Experimentally, Ni (Fm-3m) has a mean surface energy of 1.9 J/m² (solid-vapour, near melting point). We ran RPBE on rescaled PBEsol geometries on the Ni (111) surface in Fm-3m (reconstruction not included) (remark: not checked against measurements) and found that its surface formation energy is 1.68 J/m2.

When the TiN (331) surface in Fm-3m (unreconstructed, vicinal to Ti-terminated (111), second-lowest-energy step-edge termination (PBEsol, midway chemical potentials), least-coordinated atom Ti with 2 neighbours, deficit of 0.33 N atoms per period relative to bulk and terraces) is calculated with RPBE on rescaled PBEsol geometries (remark: not checked against measurements), the surface formation energy (chemical potentials midway between the pure elements' limits) is 3.46 J/m2.

When a free-standing (010) film of 6 cation layers cut from polar orthorhombic (Pca21) ZrO2 (polar axis c, at -1.5% biaxial strain, bare) is calculated with one-shot HSE06 on r2SCAN+rVV10 orbitals and geometries (remark: not checked against measurements; it may have no barrier to the lower form; only metastable), the surface formation energy (mean of both faces, relative to the equally strained crystal) is 1.82 J/m2 and the energy with respect to strain-free monoclinic bulk (P21/c) is 571.0 meV per cation.

When an isolated slab with 8 metal-atom layers built from bulk P42/nmc HfO$_{2}$ in the (101) orientation (indexing cell 3.6 Å × 3.6 Å × 5.2 Å, H$_{2}$O uptake of 4 per 45 Å² per side) is calculated with one-shot HSE06 on r2SCAN+rVV10 orbitals and geometries (remark: the same calculation in r2SCAN+rVV10 missed its lab check; it may have no barrier to the lower form; only metastable), the surface formation energy (mean of both faces, relative to the crystal and free H2O at 0 K) is -0.17 J/m2 and the ΔE per adsorbed H$_{2}$O with respect to the clean film (negative when adsorption is favored) is -0.960 eV.

When Pt (Fm-3m) is measured, the mean surface energy is 2.28 J/m² (at the melting point). We ran r2SCAN+rVV10 on rescaled PBEsol geometries on the Pt (243) surface in Fm-3m (unreconstructed (111) vicinal) (remark: not checked against measurements) and found that its surface formation energy is 2.24 J/m2.

When a slab model of the antipolar orthorhombic Pbca Hf$_{0.5}$Zr$_{0.5}$O$_{2}$ (211) surface (free-standing, 5 cation layers) (-1.5% equibiaxial strain, adsorbate-free, plane-by-plane Hf/Zr alternation, hkl relative to a 10.0 × 5.2 × 5.1 Å cell) is calculated with r2SCAN+rVV10 (remark: not checked against measurements), the surface formation energy (mean of both faces, relative to the equally strained crystal) is 1.48 J/m2, the energy with respect to strain-free monoclinic bulk (P21/c) is 447.9 meV per cation, the energy of the corresponding bulk at the same strain with respect to unstrained monoclinic (P21/c) bulk is 42.4 meV per cation and the magnitude of the vacuum potential step across the slab is 0.06 eV.

When a free-standing rutile (P42/mnm) GeO$_{2}$(110) slab with 4 cation layers (2×1 surface unit cell, area 36 Å², HF adsorbed on both sides, 2 on each) is calculated with r2SCAN on r2SCAN+rVV10 geometries (remark: not checked against measurements), the surface formation energy (mean of both faces, relative to the crystal and free HF at 0 K) is -0.31 J/m2, the 0 K formation energy E$_{f}$ relative to bulk rutile (P42/mnm) and HF(g) is -85.7 meV per cation and the ΔE per adsorbed HF with respect to the clean film (negative when adsorption is favored) is -1.636 eV.

We ran r2SCAN on r2SCAN+rVV10 geometries on a free-standing rutile (P42/mnm) SnO$_{2}$(100) slab with 6 cation layers (2×1 surface supercell (30 Å²), each surface carrying 1 additional O as peroxo species) (remark: not checked against measurements) and found that its surface formation energy (mean of both faces, relative to the crystal and free O2 at 0 K) is 2.09 J/m2, its 0 K formation energy E$_{f}$ relative to bulk rutile (P42/mnm) and O$_{2}$(g) is 661.7 meV per cation, its oxygen adsorption energy E$_{ads}$ per adatom in the peroxo configuration, with respect to the clean film and O$_{2}$ (exothermic if negative) is 1.215 eV and its magnitude of the vacuum potential step across the slab is 0.02 eV.

We ran r2SCAN+rVV10 on a (0001)-cut slab of B4 (wurtzite, P63mc) GaN with 10 cationic layers and vacuum on both sides (2×2 periodicity, 1 N³⁻ per 35 Å² cell added to the positive termination and stripped from the negative one) (remark: not checked against measurements; unsure, as the film's gap is nearly or fully closed in r2SCAN+rVV10) and found that its surface formation energy (mean of both faces) is 3.04 J/m2, its energy relative to bulk wurtzite (P63mc) is 333.5 meV per cation, its surface charge-pair formation energy E$_{f}$ with respect to the clean film (per pair, negative when favoured) is -2.303 eV and its vacuum level difference between the polar faces (positive minus negative) is -1.02 eV.

We ran RPBE on rescaled PBEsol geometries on the (5 4 -3) surface of WSi$_{2}$ (C11b structure, unreconstructed, vicinal to (110)) (remark: not checked against measurements) and found that its surface formation energy is 2.23 J/m2.

We ran r2SCAN+rVV10 on an unsupported 7-cation-layer slab model of the (10-10) surface of α-Ga$_{2}$O$_{3}$ (corundum, R-3c) (orientation given in the axes of a 5.0 × 5.0 × 13.4 Å cell, both faces clean) (remark: not checked against measurements; it may have no barrier to the lower form; only metastable) and found that its surface formation energy (mean of both faces) is 2.02 J/m2, its formation energy relative to bulk β (C2/m) is 602.6 meV per cation, its ΔE above the lowest-energy configuration found for the same film is 17 meV per cation and its magnitude of the vacuum potential step across the slab is 0.00 eV.

When a free-standing fluorite-type CeO$_{2}$ (Fm-3m) nanosheet with (110) faces and 8 cation layers (each surface carrying 2 added HCl per 42 Å²) is calculated with LDA on r2SCAN+rVV10 geometries (remark: not checked against measurements), the surface formation energy (mean of both faces, relative to the crystal and free HCl at 0 K) is -0.01 J/m2, the ΔE vs. bulk cubic (Fm-3m) fluorite plus isolated HCl at 0 K is -4.6 meV per cation and the ΔE per adsorbed HCl with respect to the clean film (negative when adsorption is favored) is -1.761 eV.

We ran PBEsol on r2SCAN+rVV10 geometries on a free-standing (100)-oriented anatase TiO$_{2}$ film (I41/amd, 8 cation layers thick) (2×1 cell, 2 × (3 O replaced by 2 N) on each face per 72 Å² cell) (remark: not checked against measurements) and found that its surface formation energy (mean of both faces, relative to the crystal and free NH3 and H2O at 0 K) is 2.68 J/m2, its ΔE$_{rxn}$ for the bare film reacting with NH$_{3}$ to release H$_{2}$O, per 3 O exchanged for 2 N (negative = exothermic) is 4.462 eV and its magnitude of the vacuum potential step across the slab is 0.00 eV.